Simulation summary

orthorhombic Mo₂WTaP₄ (Pmm2) by DFT-r2SCAN => a-axis lattice constant 3.250 angstrom, b-axis length 6.443 angstrom, lattice parameter c 5.645 angstrom, calculated density 9.559 g/cm^3, ⟨d_NN⟩ 2.464 angstrom
monoclinic NiPtSi₂ (Pm) by DFT-r2SCAN => a-axis lattice constant 7.896 angstrom, b-axis length 3.476 angstrom, lattice parameter c 7.924 angstrom, calculated density 9.503 g/cm^3, ⟨d_NN⟩ 2.328 angstrom, cell angle beta (conventional cell) 95.15 degrees